crystal & system & functional & remark & IR intensity per cell with the field normal to the surface [km/mol] \\
\hline
amorphous Si3N4 with 4.3 F and 4.3 NH per nm² & band of the Si-N stretch of NH bonded to two Si (mixed with the Si-F stretch of F bonded to Si; one mode per cell), 1.2 nm² cell & DFT (PBEsol) & not checked against measurements; one small patch, and a learned potential made the glass & 3.1 \\
α-cristobalite SiO2(101) with 4.9 single silanols per nm² & band of the rock of CH3 bonded to Si (mixed with the antisymmetric Si-C stretch of CH3 bonded to Si; the 2nd highest in wavenumber of 3 such; 2 modes per cell) at the reacting site before the step O-SiMe3* + AlMe2(OiPr) → O-AlMe(OiPr)* + SiMe4 (earlier: SiMe3(NMe2) binds at O-H and loses NMe2 as HNMe2), 1.6 nm² cell & DFT (PBEsol) & not checked against measurements & 0.1 \\
clean Si(001)-(2×1) surface & band of the Ge-Si stretch of SiH2 bonded to Cl and Ge (mixed with the motion of the slab's own bonds; one mode per cell) at the reacting site after the step SiH3Cl(g) → SiH2Cl* + H* (at the two atoms of one dimer (bare Si and bare Ge)), 2.4 nm² cell & r2SCAN+rVV10 & not checked against measurements; the product may have lower forms & 0.3 \\
uncovered (0001) face of ruthenium & band of the bend of CH bonded to two C and Ru (mixed with the C-C stretch of CH bonded to two C and Ru; the 4th highest in wavenumber of 6 such; one mode per cell) at the reacting site before the step C5H5* → C5H4* + H* (earlier: Cp is adsorbed alone), 1.0 nm² cell & DFT (PBEsol) & not checked against measurements & 0.0 \\
bare Mo(110) & band of the antisymmetric N-H stretch of NH2 bonded to two Mo (2 modes per cell) at the reacting site after the step N2H4 → NH2* + NH2* (N2H4 dissociates at its N-N bond), 1.1 nm² cell & rev-vdW-DF2 & not checked against measurements; the product may have lower forms & 0.9 \\